crystal, system, method, remark, result
amorphous SiBCN with 8% H (modelled as Si28B24N54C8H10), "reaction B-N + H2O → B-OH + H-N of one molecule with one B-N bond, lowest found in a search over such bonds", PBE0-D3(BJ) on r²SCAN+rVV10 geometries, "barely checked against measurements; the glass is a bond-switching model; this glass's gap and easiest reactions may be those of defects; probably about 0.2 eV too low, to judge by coupled cluster on molecules; the attacked bond doesn't fully break", barrier height ΔE‡ relative to the infinitely separated molecule and glass -0.25 eV
amorphous HfO₂ with 6.7 OH/nm², "reaction [C4H9S]* + HfI4 → I* + [C4H9S]HfI3 at a full inhibitor layer of butanethiol (bound by BuSH + OH* → C4H9S* + H2O; 3.3 per nm²), less one molecule per cell,, 1.19 nm² cell", r²SCAN+rVV10, "not checked against measurements; from a constrained structure, not a true saddle; one patch of a glass that a learned potential made", ETS − E(separated reactants) -1.46 eV; activation barrier from the adsorbed state 0.13 eV
a-Si₃N₄ slab terminated by NH₂ (4.3 nm⁻²) and NH (4.3 nm⁻²), "reaction N-H* + HfCl4 → N-HfCl3* + HCl at a full inhibitor layer of benzenethiol (bound by PhSH + NH2* → C6H5S* + NH3; 3.4 per nm²), 1.16 nm² cell", optB88-vdW//r²SCAN+rVV10, not checked against measurements; its edge-sharing tetrahedra may be unusually reactive; one patch of a glass that a learned potential made; the slab has a lower form, "ETS − E(separated reactants) 1.18 eV; activation barrier from the adsorbed state 1.77 eV; shift of the transition-state energy by the inhibitor, inhibited less uninhibited surface, each at its best site 2.41 eV; ΔE_rxn (separated reactants → adsorbed products) 1.15 eV; ΔEr for non-interacting reactants going to non-interacting products 1.44 eV"
clean Ru(0001) surface, "reaction Ru(cymene)(chd) → C16H21Ru* + H* (by C-H scission; Ru(cymene)(chd) = (1,3-cyclohexadiene)(p-cymene)ruthenium) at a full inhibitor layer of aniline (bound by aniline → C6H6N* + ½ H2; 1.9 per nm²), less one molecule per cell,, 1.57 nm² cell", r²SCAN+rVV10, not checked against measurements; a higher saddle may lie on the way, "ETS − E(separated reactants) -2.28 eV; shift of the transition-state energy by the inhibitor, inhibited less uninhibited surface, each at its best site 0.09 eV"
amorphous SiO₂ with 4.1 × 10¹⁴ F atoms/cm², "etch step (*O)2SiF2 + HF(g) + HF(g) → (*O)SiF3 + *OH + HF(g) (HF breaking the Si-O back bond, with a second HF as the proton's relay), at the Si that starts bonded to F at 1.56, F at 1.58, O at 1.60 and O at 1.61 Å, whose 1.61 Å bond breaks, 1.45 nm² cell", HSE06-D3(BJ)//r²SCAN+rVV10, "r2SCAN+rVV10 missed its lab check on barriers; one patch of a glass that a learned potential made; one site of one small amorphous model; the surface is metastable, as it has a lower form", relative TS energy (separated reactants = 0) 0.13 eV; reverse activation energy relative to the adsorbed products 0.90 eV
non-crystalline SiCN hydrogenated to 39 at.% H (cell formula Si₃₆N₂₂C₂₈H₅₄), "reaction Si-H + NH3 → Si-NH2 + H2 of one molecule with one Si-H bond, at one 1.5 Å bond picked for a low transition state, with the attacked Si bonded to 2 H, 1 N and 1 C, and the leaving H to 1 Si", rev-vdW-DF2 on r²SCAN+rVV10 geometries, "barely checked against measurements; the glass is a bond-switching model; probably about 0.2 eV too low, to judge by coupled cluster on molecules; the highest of 2 saddles", barrier height ΔE‡ relative to the infinitely separated molecule and glass 0.77 eV; barrier to reaction from the molecule's energetically most favourable state beside the bond 1.15 eV
"hydrogenated amorphous silicon, with 10% H (modelled as H12Si108)", "reaction Si-H + H2 → Si-H + H2 of one molecule with one Si-H bond, at one 1.49 Å bond picked for a low transition state, with the attacked Si bonded to 2 H and 2 Si, and the leaving H to 1 Si", PBE0-D3(BJ) on r²SCAN+rVV10 geometries, "barely checked against measurements; a learned potential made the glass; other bonds change too; some cells of the glass have a lower form; probably about 0.2 eV too low, to judge by coupled cluster on molecules; the highest of 2 saddles; a higher saddle may lie on the way", barrier height ΔE‡ relative to the infinitely separated molecule and glass 1.86 eV
clean TiN(100), "reaction [CH3S]* + Ru(tmm)(CO)3 → [CH3S]Ru(tmm)(CO)2* + CO (Ru(tmm)(CO)3 = tricarbonyl(trimethylenemethane)ruthenium) at a full inhibitor layer of methanethiol (bound by MeSH → CH3S* + ½ H2; 6.2 per nm²), 1.78 nm² cell", r²SCAN+rVV10, not checked against measurements; an unconfirmed saddle, ETS − E(separated reactants) 1.47 eV; activation barrier from the adsorbed state 1.94 eV
amorphous Al₂O₃ with 7.2 OH/nm², "reaction Mo(CO)6 → Mo(CO)5* + CO at a full inhibitor layer of butylphosphonic acid (bound by BuPO3H2 + OH* → PC4H10O3* + H2O; 5.4 per nm²), 1.11 nm² cell", optB88-vdW//r²SCAN+rVV10, "not checked against measurements; a structure isn't fully relaxed; from a constrained structure, not a true saddle; one patch of a glass that a learned potential made; the reference layer relaxed to a lower form; the slab has a lower form", ETS − E(separated reactants) 11.85 eV; activation barrier from the adsorbed state 12.49 eV
clean Cu(111) surface, "reaction [C4H9S]* + HfCp(NMe2)3 → NMe2* + [C4H9S]Hf(C5H5)(NMe2)2 (HfCp(NMe2)3 = (cyclopentadienyl)tris(dimethylamido)hafnium) at a full inhibitor layer of butanethiol (bound by BuSH → C4H9S* + ½ H2; 6.1 per nm²), 1.48 nm² cell", rev-vdW-DF2//r²SCAN+rVV10, "not checked against measurements; a structure isn't fully relaxed; a surface atom is drawn up, over an unknown barrier; an inhibitor lifts off the surface, over an unknown barrier; from a constrained structure, not a true saddle", ETS − E(separated reactants) 2.76 eV; activation barrier from the adsorbed state 3.22 eV
clean Mo(110) surface, "reaction Mo(PhEt)2 → C16H19Mo* + H* (by C-H scission; Mo(PhEt)2 = bis(ethylbenzene)molybdenum) at a full inhibitor layer of acetic acid (bound by AcOH → C2H3O* + O* + ½ H2; 3.9 per nm²), less one molecule per cell,, 1.54 nm² cell", r²SCAN+rVV10, "not checked against measurements; an unconfirmed saddle; the inhibitors move aside, over an unknown barrier", "ETS − E(separated reactants) -1.17 eV; shift of the transition-state energy by the inhibitor, inhibited less uninhibited surface, each at its best site 2.36 eV"
Cu2O(100) with 5.6 bridging OH per nm² (a model of copper's native oxide), "reaction C4H9S* + H2 → BuSH + H* at a full inhibitor layer of butanethiol (bound by BuSH + OH* → C4H9S* + H2O; 5.6 per nm²), 1.43 nm² cell", r²SCAN+rVV10, this method missed its lab check on layers' densities and losses; a higher saddle may lie on the way, ETS − E(separated reactants) 1.68 eV; largest barrier from any local minimum along the path 1.25 eV
amorphous GeO2, "reaction Ge-O + H2 → Ge-H + H-O of one molecule with one Ge-O bond, at one 1.74 Å bond picked as typical, with the attacked Ge bonded to 4 O, and the leaving O to 2 Ge at an angle of 126° to the bond", rev-vdW-DF2 on r²SCAN+rVV10 geometries, "barely checked against measurements; a learned potential made the glass; probably about 0.2 eV too low, to judge by coupled cluster on molecules; reducing the cations instead may be far more favourable", barrier height ΔE‡ relative to the infinitely separated molecule and glass 2.02 eV; barrier to reaction from the molecule's energetically most favourable state beside the bond 2.08 eV
non-crystalline SiOₓ of composition x = 1.75 (Si₄₀O₇₀ cell), "reaction Si-O + HF → Si-F + H-O of one molecule with one Si-O bond, lowest found in a search over such bonds", rev-vdW-DF2 on r²SCAN+rVV10 geometries, "barely checked against measurements; the glass is a bond-switching model; probably about 0.2 eV too low, to judge by coupled cluster on molecules", barrier height ΔE‡ relative to the infinitely separated molecule and glass 0.21 eV
bare Pt(111), "reaction MoCl5 → MoCl4* + Cl* at a full inhibitor layer of ethanol (bound by EtOH → C2H5O* + ½ H2; 4.2 per nm²), 1.67 nm² cell", optB88-vdW//r²SCAN+rVV10, "not checked against measurements; from a constrained structure, not a true saddle; the reference layer relaxed to a lower form", "ETS − E(separated reactants) -0.68 eV; activation barrier from the adsorbed state 0.25 eV; shift of the transition-state energy by the inhibitor, inhibited less uninhibited surface, each at its best site 1.67 eV"
amorphous Ta₂O₅ with 4.7 OH/nm², "reaction C2H3O2* + H2O → AcOH + OH* at a full inhibitor layer of acetic acid (bound by AcOH + OH* → C2H3O2* + H2O; 3.9 per nm²), 1.27 nm² cell", HSE06-D3(BJ)//r²SCAN+rVV10, r2SCAN+rVV10 missed its lab check on layers' densities and losses; one patch of a glass that a learned potential made; the reference surface relaxed to a lower form; the slab has a lower form, ETS − E(separated reactants) -0.85 eV; ΔE_rxn (separated reactants → adsorbed products) -0.86 eV; ΔEr for non-interacting reactants going to non-interacting products 0.52 eV; desorption energy of the gaseous by-product 1.38 eV